First-principles data

crystal & symmetry & case & theory & remark & result \\
\hline
one K atom on free-standing pristine monolayer 1H-WSe2 & - & - & RPBE on r²SCAN+rVV10 geometries & the same calculation in r2SCAN+rVV10 missed its lab check & maximum binding energy over all sites, relative to the free atom (positive = bound) 0.46 eV; transition-state energy relative to the isolated atom, for passage through the sheet 8.31 eV \\
copper & Fm$\bar{3}$m & Cl_Cu–F_Cu defect pair, 108-site supercell, 2.67 Å apart, on lattice sites 2.53 Å apart, sharing no host neighbours & RPBE on rescaled r²SCAN geometries & the same calculation in r2SCAN missed its lab check on indium's pairs in Cu and Ag & pair binding energy (positive when binding is favorable) 0.679 eV \\
Cr/1H-MoSe$_{2}$ free-standing monolayer with a four-Se vacancy cluster made of two adjacent empty columns (one Cr atom) & - & - & HSE06+rVV10 on r²SCAN+rVV10 geometries & the same calculation in r2SCAN+rVV10 missed its lab check & maximum binding energy over all sites, relative to the free atom (positive = bound) 3.11 eV; transition-state energy relative to the isolated atom, for passage through the sheet -2.63 eV; most favorable site energy, adatom on the perfect sheet as reference -2.08 eV; saddle-point energy for permeation through the sheet, relative to an adatom on the pristine sheet -1.60 eV \\
single K atom on freestanding pristine monolayer 1H-MoSe$_{2}$ & - & - & RPBE on r²SCAN+rVV10 geometries & the same calculation in r2SCAN+rVV10 missed its lab check & maximum binding energy over all sites, relative to the free atom (positive = bound) 0.87 eV; transition-state energy relative to the isolated atom, for passage through the sheet 7.31 eV \\
one Cr atom on substrate-free monolayer 1H-WSe$_{2}$ with a W-centred vacancy complex that includes all six Se neighbours, three from each face & - & - & HSE06+rVV10 on r²SCAN+rVV10 geometries & the same calculation in r2SCAN+rVV10 missed its lab check; the empty opening is metastable & maximum binding energy over all sites, relative to the free atom (positive = bound) 4.66 eV; most favorable site energy, adatom on the perfect sheet as reference -3.91 eV \\
Al & Fm-3m & Co-O pair (Co on Al's site and interstitial O), 108-site supercell & r²SCAN & not checked against measurements; too high if the lone guest has a lower state with a moment; may not be converged with the k-mesh & E$_{bind}$ for the most energetically favourable geometry found (positive if bound) 0.037 eV \\
iridium & Fm$\bar{3}$m & interstitial C-C pair, 108-site cell, pair separation 2.85 Å, 2 common host neighbours, 6 Ir neighbours for each C & RPBE on rescaled r²SCAN geometries & not checked against measurements & pair binding energy (positive when binding is favorable) -0.210 eV \\
single Li adatom on free-standing monolayer h-BN with one B monovacancy under 2% biaxial tensile strain & - & - & rev-vdW-DF2 on r²SCAN+rVV10 geometries & the same calculation in r2SCAN+rVV10 missed its lab check & maximum binding energy over all sites, relative to the free atom (positive = bound) 5.21 eV; transition-state energy relative to the isolated atom, for passage through the sheet -3.88 eV; most favorable site energy, adatom on the perfect sheet as reference -5.04 eV; saddle-point energy for permeation through the sheet, relative to an adatom on the pristine sheet -3.71 eV \\
one Ru atom on free-standing single-layer 1H-MoS$_{2}$ with 2 S vacancies at nearest separation across the two faces, at +4% (tensile) biaxial strain & - & - & RPBE on r²SCAN+rVV10 geometries & the same calculation in r2SCAN+rVV10 missed its lab check & maximum binding energy over all sites, relative to the free atom (positive = bound) 4.70 eV; transition-state energy relative to the isolated atom, for passage through the sheet -3.70 eV; most favorable site energy, adatom on the perfect sheet as reference -2.22 eV; saddle-point energy for permeation through the sheet, relative to an adatom on the pristine sheet -1.23 eV \\
single Sb atom on freestanding pristine monolayer 1H-TaS$_{2}$ & - & - & rev-vdW-DF2 & the same calculation in r2SCAN+rVV10 missed its lab check & maximum binding energy over all sites, relative to the free atom (positive = bound) 2.46 eV; transition-state energy relative to the isolated atom, for passage through the sheet 2.52 eV; energy change on moving one Sb atom from the bulk to its most stable site 0.46 eV; saddle-point energy for Sb permeation through the sheet, relative to bulk Sb 5.44 eV \\
free-standing monolayer h-BN with a four-atom hole (one N and its three neighbours) whose 6 rim atoms are O-substituted, plus one adsorbed Ga atom & - & - & r²SCAN+rVV10 & this method missed its lab check & maximum binding energy over all sites, relative to the free atom (positive = bound) 0.41 eV; transition-state energy relative to the isolated atom, for passage through the sheet -0.04 eV; energy change on moving one Ga atom from the bulk to its most stable site 2.62 eV; saddle-point energy for Ga permeation through the sheet, relative to bulk Ga 2.99 eV; most favorable site energy, adatom on the perfect sheet as reference -0.09 eV; saddle-point energy for permeation through the sheet, relative to an adatom on the pristine sheet 0.28 eV \\
single Sn atom on Se-deficient freestanding monolayer GaSe, one Se atom removed from the top surface & - & - & HSE06+rVV10 on r²SCAN+rVV10 geometries & the same calculation in r2SCAN+rVV10 missed its lab check; may not be converged & maximum binding energy over all sites, relative to the free atom (positive = bound) 3.43 eV; transition-state energy relative to the isolated atom, for passage through the sheet -0.70 eV; most favorable site energy, adatom on the perfect sheet as reference -2.59 eV; saddle-point energy for permeation through the sheet, relative to an adatom on the pristine sheet 0.14 eV \\